Simulation summary

DD-PBE0 on HSE06 geometries gives Cd_Si in beta-trisilicon tetranitride in No. 176 (charge -1, spin 1/2, about Cs symmetry, nucleus: Si with 4 N at 1.64 to 1.77 Å, 3.61 Å from the atom with the most spin, mean of 2 alike) a spin-up minus spin-down electron count in the atom's Voronoi cell of 0.001 electrons. r²SCAN+rVV10 gives polar orthorhombic (Pca21) Hf0.5Zr0.5O2 with Mg on 6.25% of the cation sites and Nb on 12.5% of the cation sites (stress-free, one quasi-random Hf13Zr13Nb4Mg2O64 cell, uniform polarization reversal with oxygen crossing the cation planes, through Pbcm) (remark: this method missed its lab check; real films switch at far lower fields) an intrinsic E_c from the steepest slope of the path (forward) of 15.1 MV/cm and a homogeneous-switching coercive field from the path's steepest slope, backward of 16.5 MV/cm. HSE06 predicts that the N_i–Zr_Hf center in baddeleyite-type hafnium(IV) oxide (charge +2, spin 1/2, about C1 symmetry, nucleus: O with 1 N at 1.35 Å and 3 Hf at 2.21 to 2.43 Å, 1.35 Å from the atom with the most spin) has a principal component of A(¹⁷O) with the smallest absolute value of 8.07 MHz, an intermediate-magnitude principal value of the ¹⁷O hyperfine tensor of 10.5 MHz, a ¹⁷O HFC principal value A_ii (greatest in magnitude) of -70.0 MHz and a core contribution to the ¹⁷O Fermi contact term of 19.6 MHz. r2SCAN gives a freestanding 4.88 nm (100) film of PtAl in No. 198 (40-atomic-layer slab, Al/Pt termination on both sides, each cleaved 0.92 Å above the next Al/Pt layer, in-plane current along the more conductive <100> direction at 300 K, from atomic-sphere projections) a percentage of ballistic conductance due to states more than 75% localized within 5 Å of the surface of 27 %. PBEsol gives the band of the Si-C stretch of CH2 bonded to C and Si (mixed with the skeletal bend at Si bonded to C, two Cl and O; one mode per cell) at the reacting site before the step O-H* + O-Si(nPr)Cl2* → (O)2Si(nPr)Cl* + HCl (earlier: Si(nPr)Cl3 binds at O-H and loses Cl as HCl) on a-SiO2 (4.1 OH/nm²) (1.5 nm² surface cell) (remark: one small patch, and a learned potential made the glass) a mean length of the bonds involved in the stretch of 1.844 Å. PBEsol on HSE06 geometries predicts that the Ti_Si–Si_C center in 4H-carborundum (4H polytype, charge -1, spin 1/2, on the quasi-cubic site of C and the quasi-cubic site of Si, about Cs symmetry, nucleus: Si with 4 C at 1.83 to 1.95 Å and 1 Ti at 2.64 Å, 2.64 Å from the atom with the most spin, mean of 2 alike) (remark: rough, as it's sensitive to the k-mesh; the isotropic part lacks core polarization) has a ²⁹Si Fermi contact term of -20.7 MHz and an anisotropic HF interaction constant b for ²⁹Si (defined by A∥ = a + 2b) of -0.44 MHz. HSE06 on r²SCAN geometries predicts that an O atom (neighbours Zn at 1.88 Å (which has 3 O), Ga at 1.94 Å (4 O), Zn at 2.04 Å (4 O), Zn at 2.22 Å (4 O); 2.75 Å from the defect) at an O vacancy (charge +2; the missing O was bonded to 4 Zn; nearest metals Zn at 2.1 Å, Zn at 2.6 Å, Zn at 2.8 Å, Zn at 2.9 Å and Ga at 3.5 Å) in amorphous mixed oxide of indium, gallium and zinc in the atomic proportions 1:3:6 (remark: such values missed their lab check; a learned potential made the glass) has a nuclear quadrupole coupling constant C_Q of ¹⁷O of 1.86 MHz and a quadrupole asymmetry parameter η of 0.80. RPBE//rev-vdW-DF2 predicts that SiH3 on Si-terminated tetragonal MoSi2(112) with 9.7 preadsorbed F atoms per nm² (supercell area of 1.24 nm²) (remark: the same calculation in rev-vdW-DF2 missed its lab check on clean surfaces; the surface itself rearranges; may include a further rebuilding of the surface) has an E_f (vs. SiH4(g), H2(g)) of 0.43 eV and an adsorption energy difference from the bare surface (positive if weaker) of 0.94 eV. rev-vdW-DF2 predicts that the reaction Ni(Me-amd)2(g) → Ni(s) + 1/2 C2H4(g) + 4 HCN(g) + 3 CH4(g) (Me-amd: N,N'-dimethylacetamidinate) (remark: this method missed its lab check, putting depositions too far uphill) has a ΔE_elec of reaction of 3.58 eV, a Gibbs reaction energy at 200 °C, all gases at 1 bar each of -1.58 eV, a Gibbs reaction energy at 300 °C, all gases at 1 bar each of -2.53 eV and a Gibbs reaction energy at 400 °C, all gases at 1 bar each of -3.48 eV. RPBE on r²SCAN+rVV10 geometries gives t-KNbO3(001) (space group P4mm) between Rh-terminated RhAl(001) electrodes in short circuit (16 cation planes thick, ending in NbO2 below and KO above, CsCl-type RhAl strained to fit the film, abrupt single-domain model, polarized toward the top interface, reached by spontaneous reversal from the opposite polarity) (remark: not checked against measurements; the electrode is strained by up to 5.6%; sensitive to the k-mesh; carriers spilled into the film in r2SCAN+rVV10, so barriers and fields reflect a pinned band edge, not the interface) an out-of-plane electric field E_z inside the film (negative if antiparallel to P) of -0.5 MV/cm. r²SCAN with semicore states gives a Zn atom (bonded to 5 O at 1.95 to 2.23 Å) in In-Zn-O in the amorphous phase (In:Zn at. ratio 1:5) (melt-quench model no. 4, without defects) (remark: such values missed their lab check; a learned potential made the glass) a zinc-67 quadrupolar coupling C_Q of 6.9 MHz. r2SCAN predicts that an O atom (bonded to 3 In and 1 Zn; to 2 In and 2 Zn without the defect; 3.67 Å from the defect) at interstitial H (charge -1; as a hydroxyl; nearest metals Zn at 2.4 Å, Zn at 2.5 Å, Zn at 2.5 Å, Zn at 2.5 Å and In at 3.1 Å) in In-Zn-O in the amorphous phase (In:Zn at. ratio 1:2) (remark: not checked against measurements; a learned potential made the glass; it may ionize in a larger cell; metals trap two of the electrons, and in HSE06 such forms are almost never as stable as charge +1; includes a lasting rearrangement of the glass; without the cell's charged background, about 0.2 eV higher per unit of positive charge; with the core hole its sign may differ) has an O 1s BE shift (initial state only) vs. mean O BE of the defect-free film of -0.19 eV and an O 1s BE shift (initial state only, same atom, defective minus pristine) of -0.23 eV.